Calculated properties

We ran r2SCAN on HSE06 geometries on nickel in an interstitial position (Ni_i) in α-aluminum oxide (space group R-3c) (charge +1, spin 1/2, about Ci symmetry, nucleus: Al with 6 O at 1.84 to 2.01 Å and 1 Ni at 2.18 Å, 2.18 Å from the atom with the most spin, mean of 2 alike) (remark: the isotropic part lacks core polarization) and found that its ²⁷Al Fermi contact coupling A_iso is -17.7 MHz and its ²⁷Al anisotropic hyperfine constant b (A∥ = a + 2b) is 0.81 MHz.